Computed values

orthorhombic Fe₂O(NO₃)₄ (#43) / r2SCAN+U+rVV10 / largest local moment 3.70 μ_B / magnetic polarization J 0.00 T / min(E_non-FM) − E_FM -157 meV per magnetic atom
rhombohedral SrPd₇ClF₁₅ (#146) / r2SCAN / largest local moment 1.37 μ_B / magnetic polarization J 0.07 T / min(E_non-FM) − E_FM -78 meV per magnetic atom
orthorhombic MoCoNi₂ (#59) / r2SCAN / largest local moment 1.52 μ_B / magnetic polarization J 0.00 T / absolute value of the spin polarization at E_F 0.00 % / min(E_non-FM) − E_FM -94 meV per magnetic atom
tetragonal LaFe₄P₂ (#136) / r2SCAN / largest local moment 2.78 μ_B / magnetic polarization J 1.18 T / absolute value of the spin polarization at E_F 65 % / min(E_non-FM) − E_FM 36 meV per magnetic atom
triclinic NaY₁₁Zr₃TcO₂₄ (#1) / r2SCANh (remark: the magnetic order is undecided) / largest local moment 3.02 μ_B / magnetic polarization J 0.10 T / min(E_non-FM) − E_FM 0.0 meV per magnetic atom
triclinic LuW₁₅O₄₈ (#1) / r2SCAN+U (remark: the magnetic order is undecided) / largest local moment 0.73 μ_B / magnetic polarization J 0.03 T / absolute value of the spin polarization at E_F 15 % / min(E_non-FM) − E_FM 0.0 meV per magnetic atom
orthorhombic Fe₂RhBO₆ (#33) / r2SCAN+U / largest local moment 3.84 μ_B / magnetic polarization J 0.00 T / min(E_non-FM) − E_FM -140 meV per magnetic atom
triclinic GdSc₁₅O₂₄ (#1) / r2SCAN (remark: the magnetic order is undecided) / largest local moment 6.83 μ_B / magnetic polarization J 0.16 T / min(E_non-FM) − E_FM 0.0 meV per magnetic atom